First-principles data

## V5CoSi2 (space group P-4m2), uniaxial strain ε = +1.2% along [110]
PBEsol results
N(E) within ~0.2 eV of EF: 0.766 states/eV per atom
E_strain: 1.655 meV per atom
uniaxial stress (+ tensile, − compressive): 3.747 GPa

## LaY5As6 (space group C2/m)
PET-MAD-S 1.6 (machine-learned potential) results
formation energy per atom: -1.8 eV atom⁻¹

## ordered Cs0.75Rb0.25SnBi (space group Cm), uniaxial strain ε = -1.5% along [001]
r2SCAN results
cell volume per atom: 43 Å^3/atom

## Cd7Sn2 (space group P-31m)
r2SCAN results
formation energy per atom: 0.1 eV atom⁻¹